Simulation summary

Within PBE, orthorhombic Ta2O5 in Cmmm (uniaxial [010] strain of -1%) is found to have a cell length a of 3.893 Å, a b of 13.02 Å, a lattice parameter c of 3.891 Å, a mass density of 7.443 g/cc, a mean nearest-neighbor separation of 1.947 Å and a minimum distance from Ta to its nearest neighbors of 1.907 Å. Experiment gives unstrained Ta2O5 (rhombic) a density of 8.2 g/cm³.
hexagonal BiVC2 in P63mc ((0001) biaxial strain, ε = -1.2%) was studied in PBE+D3(BJ), where its cell length a equals 3.308 Å, its lattice parameter c equals 13.76 Å, its mass density equals 7.229 g/cc, its mean nearest-neighbor separation equals 2.010 Å, its minimum distance from C to its nearest neighbors equals 1.910 Å and its d_max from C to its first coordination shell equals 1.948 Å.